First-principles data

an unsupported 6-cation-layer ZrO2 (110) slab cleaved from the tetragonal P42/nmc phase (Miller indices referred to a 3.6 × 3.6 × 5.2 Å cell, 2×1 surface cell, clean surfaces, symmetry-constrained) was studied in one-shot HSE06 on r2SCAN+rVV10 orbitals and geometries (remark: this method missed its lab check; keeps its phase only while its symmetry is held; the k-mesh can miss a band edge), where its bulk-referenced ionization potential (average of the two surfaces) equals 9.21 eV. Within PBEsol on rescaled r2SCAN geometries, a B interstitial (B_i) in TaN (P-6m2, no. 187) (B on the N site with the host atom pushed off it, p(B2H6) = p(H2) = 1 bar, assuming no compound formation) (remark: not checked against measurements) is found to have a log10 of the equilibrium concentration of dissolved B in atoms per host atom at 100 °C of -62.0, a log10 of the equilibrium concentration of dissolved B in atoms per host atom at 400 °C of -32.3 and a log10 of the equilibrium concentration of dissolved B in atoms per host atom at 800 °C of -18.4. H2O2 on hydroxylated wz-ZnO(10-10) (3.0 terminal OH, 3.0 bridging OH, 3.0 H2O per nm²) (adsorbed as the whole molecule, 0.75 per square nanometre) was studied in r2SCAN+rVV10, where its energy cost of deforming the surface to its adsorbed geometry equals 0.64 eV, its molecular deformation energy on adsorption equals 0.13 eV, its interaction energy (E_int) of the distorted fragments, adsorbate and surface equals -1.68 eV, its nonlocal dispersion contribution to the adsorption energy equals -0.16 eV, its ΔE_ZPE on adsorption equals 0.07 eV and its harmonic wavenumber of the highest-frequency adsorbate mode equals 2924 cm⁻¹. Within r2SCAN ΔSCF on r2SCAN+rVV10 geometries, a Cl atom (bonded to Si, and to Mo of the surface) of intact adsorbed SiH2Cl2 on bare (110)-oriented molybdenum surface (surface coverage 0.89 nm⁻²) (remark: not checked against measurements; at best metastable, as a reacted form is lower) is found to have a Cl 2p3/2 core-electron binding energy shift (ΔCEBE) relative to Cl bound to Si in an isolated SiH2Cl2 molecule once the adsorbate-free substrate's work function is added of -2.95 eV, a Cl 2p3/2 initial-state shift vs. Si-bound Cl in SiH2Cl2(g), adsorbate-free surface work function added of 0.17 eV and a final-state term of ΔBE(Cl 2p3/2) vs. Cl bonded to Si in gas-phase SiH2Cl2, after adding the work function Φ of the adsorbate-free surface of -3.12 eV. Within r²SCAN, Au diffusion by exchange with a vacancy in TaC (Fm-3m, no. 225) (occupying the C lattice site, associated with a missing C atom) (remark: not checked against measurements) is found to have a vacancy–solute binding energy, positive for attraction of 0.12 eV. the reaction Co(iPr-amd)2* + H* → Co(iPr-amd)* + HiPr-amd* on Co(0001) (HiPr-amd: N,N'-diisopropylacetamidine, iPr-amd: N,N'-diisopropylacetamidinate) was studied in rev-vdW-DF2 (remark: the saddle is only one stage's, and another may be higher; the barrier may be far too high, as the path may not begin at the reactant's lowest pose; DFT didn't follow the whole path), where its TS Co···N distance (bond cleavage) equals 1.95 angstrom, its transition-state N–H distance for the bond being formed equals 1.44 angstrom, its modulus of the imaginary harmonic frequency of the transition structure on a rigid slab equals 1077 cm⁻¹, its net Bader charge on the adsorbate in the activated complex equals -0.84 e and its E_ZPE(TS) − E_ZPE(IS) equals -0.03 eV. the gas-phase dissociative electron attachment e⁻ + TaMe3 → TaMe2⁻ + CH3 was studied in ωB97M-V//ωB97X-D3(BJ) (remark: not checked against measurements; a ground state's spin is unsure; spin-contaminated), where its thermodynamic threshold energy at 0 K equals 2.66 eV. polar orthorhombic (Pca21) HfO2 with Zn on 9.38% of the cation sites and compensating vacancies on 4.69% of the O sites (stress-free, one quasi-random Hf29Zn3O61 cell, single domain, axis 1 the long one and 3 along the polarization as counted from fluorite) was studied in r2SCAN+rVV10 (remark: not checked against measurements), where its elastic tensor component C44 equals 71 GPa, its elastic tensor component C55 equals 72 GPa and its elastic tensor component C66 equals 97 GPa. Within rev-vdW-DF2, a (211)-oriented Mo3Si surface (Pm-3n, no. 223) (outer planes as cut: Mo2Si2/Mo2/Mo2/Mo2Si2 at depths of 0.0/0.5/1.5/2.0 Å) (remark: not checked against measurements) is found to have a surface energy (at mid-range chemical potentials) of 3.1 J m⁻², a surface energy (Si-poor limit) of 3.2 J m⁻² and a surface energy (Si-rich limit) of 3.1 J m⁻². The band of the skeletal bend at Hf bonded to three N and O (mixed with the motion of the slab's own bonds; Hf-O stretch of O bonded to Ge and Hf; one mode per cell) at the reacting site after the step O-H* + Hf(NEtMe)4 → O-Hf(NEtMe)3* + HNEtMe on OH/H-terminated Ge(100)-(2×1) (one of each per dimer, all OH on the same side of the dimer row) (in-plane cell area of 1.3 nm²) was studied in r2SCAN+rVV10 (remark: the product may have lower forms), where its harmonic frequency equals 325 cm⁻¹ and its vibrational wavenumber in the harmonic approximation with hydrogen exchanged for deuterium equals 316 cm⁻¹. Interstitial Li in TiSi2 (Fddd) was studied in r²SCAN (remark: not checked against measurements), where its solution energy of Li relative to bulk Li equals 2.46 eV. An O atom (neighbours Ga at 1.84 Å (which has 3 O), Ga at 1.87 Å (4 O), Zn at 1.97 Å (4 O); 3.18 Å from the defect) at an O vacancy holding one H (charge 0; as H on metal; the missing O was bonded to 1 Ga and 2 Zn; nearest metals Zn at 1.8 Å, Zn at 2.1 Å, Zn at 2.7 Å, Zn at 2.8 Å and Ga at 2.8 Å) in amorphous Ga-Zn oxide (Ga:Zn = 1:5) was studied in r²SCAN (remark: a learned potential made the glass; the structure isn't a minimum in HSE06; this form is never the stable one in HSE06), where its local s spin magnetization inside the PAW sphere equals 0.007 electrons and its p-orbital spin population in the atom's PAW sphere equals 0.082 electrons.